DFT results

Task: estimate the SevenNet-0 (machine-learned potential) result for LiLaMgP2 (Pmmm) (remark: doubtful: it relaxed to a cell whose proportions differ from the given one's by over 8%).
Answer: lowest optical phonon frequency at Γ (imaginary shown as negative) 94.90 1/cm

Task: estimate the PET-OMat-S (machine-learned potential) result for cubic AgNiIn₂ (No. 216).
Answer: lowest optical phonon frequency at Γ (imaginary shown as negative) 50.62 1/cm

Q: What does GGA-PBE give for a 2D form of WSSe (-2% biaxial strain in its plane)?
A: The lowest optical phonon frequency at Γ (imaginary shown as negative) is 199.1 1/cm.

Q: What does PET-MAD-S 1.6 (machine-learned potential) give for monoclinic LiNa₂As₃S₆ (No. 10)?
A: The lowest optical phonon frequency at Γ (imaginary shown as negative) is -362.4 1/cm.

Task: estimate the SevenNet-l3i5 (machine-learned potential) result for orthorhombic Sn₂GeSiO₈ (No. 35).
Answer: lowest optical phonon frequency at Γ (imaginary shown as negative) 146.0 1/cm

Task: estimate the GGA-PBEsol result for hexagonal AlN (No. 194) (-0.75% uniaxial strain along [11-20]).
Answer: lowest optical phonon frequency at Γ (imaginary shown as negative) 194.7 1/cm

Q: What does rigid-ion Morse (force field) give for rhombohedral ZrCaO₃ (No. 148)?
A: The lowest optical phonon frequency at Γ (imaginary shown as negative) is 212.7 1/cm.

Task: estimate the GGA-PBEsol result for cubic TiWV₂ (No. 225).
Answer: lowest optical phonon frequency at Γ (imaginary shown as negative) 187.9 1/cm

Q: What does PET-MAD-S 1.6 (machine-learned potential) give for orthorhombic Sn₂Cd₂STe₃ (No. 47)?
A: The lowest optical phonon frequency at Γ (imaginary shown as negative) is -72.78 1/cm.

Q: What does GGA-PBE give for rock-salt HfN (No. 225) (-3% uniaxial strain along [001])?
A: The lowest optical phonon frequency at Γ (imaginary shown as negative) is 469.9 1/cm.

Task: estimate the r²SCAN result for monoclinic CuAuRb₂O₂ (No. 12).
Answer: lowest optical phonon frequency at Γ (imaginary shown as negative) 36.40 1/cm

Task: estimate the MACE-MPA-0 (machine-learned potential) result for orthorhombic InCsOS (No. 25).
Answer: lowest optical phonon frequency at Γ (imaginary shown as negative) 22.24 1/cm